Simulation summary

Within GGA-PBEsol, a (110) slab of Mg2CdN2 (magnesium cadmium nitride) [I4/mmm, No. 139] (4.4 Å film) is found to have an electron affinity of 3.7 eV.